HSE06 hybrid DFT run on bromellite (beryllium monoxide) finished: calculated band gap = 9.5 eV; vs measured: band gap 10.6 eV
HSE06 hybrid DFT run on orthorhombic intermetallic SrCaPt2Ga (Imm2) finished: formation energy = -1.0 eV per atom
r2SCAN meta-GGA run on tetragonal intermetallic CaInPd2 (P4/mmm) finished: density of states within about 0.4 eV of the Fermi level = 0.334 states/eV per atom, highest zone-centre vibration of the computed cell = 256.6 cm⁻¹, energy of mixing from CaPd and InPd in the Pm-3m structure = -58.66 meV/atom
HSE06 hybrid DFT run on tetragonal K2Li2SeTe (P4mm) finished: bulk modulus = 23 GPa
DFT-LDA run on trigonal tantalum niobium hafnium carbide (Ta2Nb3HfC6) (P3m1) finished: volume = 11 Å³ per atom
DSH run on trigonal magnesium cadmium zinc sulfide (MgCd2Zn3S6) (P3m1) finished: calculated band gap = 3.3 eV
r2SCAN meta-GGA run on NbZn2Al (P4/mmm) (remark: without LO-TO splitting) finished: highest zone-center phonon = 336 cm⁻¹
r2SCAN meta-GGA run on monoclinic lithium tantalum niobium oxide (Li2Ta3Nb3O16) (C2) finished: formation energy = -3.0 eV per atom
r2SCAN meta-GGA run on SnGe12Si3 (P3m1), -3% biaxial strain in the (0001) plane (remark: without LO-TO splitting) finished: highest zone-center phonon = 415 cm⁻¹
r2SCAN meta-GGA run on monoclinic intermetallic TaNbPt2 (C2/m), ε_biax = +2.4% in the (001) plane, all other strains zero (remark: without LO-TO splitting) finished: highest zone-center phonon = 194 cm⁻¹
r2SCAN meta-GGA run on AgCuZn2 (P4/mmm) finished: resistivity times mean free path, ρλ (in the basal plane) = 7.832 10⁻¹⁶ Ω m², resistivity times mean free path, ρλ (along c) = 9.084 10⁻¹⁶ Ω m²
rVV10 run on rhombohedral indium hafnium nitride (In2HfN2) (R-3m) finished: bulk modulus = 50 GPa